DFT results

MgGaAlSe3Te (space group P1) by PBEsol+D3(BJ) (remark: doubtful) => hole mass (harmonic mean over directions) 0.377 m_e